Crystal & System & Theory & Remark & Result \\
\hline
C_i near the interface of nitrided SiO2 with polar-face 4H-SiC & 1.8 Å into the amorphous SiO2 from interface 1, the Si face, (0001), of 4H-SiC against nitrided SiO2, bonded to 1 C + 1 H at charge +2, bonded to 1 C + 2 Si at charge -2 & HSE06 hybrid DFT & one site in one model; its rebonding leaves an atom further out short of a bond; the defect moves or rebonds away from this site; not converged with the cell's size; this method missed its lab check & position of the +2/0 charge transition level relative to the valence-band maximum of 4H-SiC 0.59 eV; (+2/0) level below E_C of 4H-SiC 2.54 eV; ε(+2/0) − E_VBM, a-SiO2 3.13 eV; depth of the (+2/0) defect level below the conduction band edge of amorphous SiO2 4.34 eV \\
carbon dangling bond (three silicon neighbors) with added chlorine near the interface between Al2O3 and the (0001) face of 4H-SiC & 1.1 Å from the Al2O3/4H-SiC(000-1) C-face interface (interface 2), on the 4H-SiC side & TASK & one site in one model; one charge is only metastable; a lower structure may be missing; the passivant also bonds to other atoms; the passivant doesn't stay bonded at the defect; the defect moves or rebonds away from this site; its depth differs with its charge; the same calculation in HSE06 missed its lab check & position of the 0/-1 charge transition level relative to the valence-band maximum of 4H-SiC -0.23 eV \\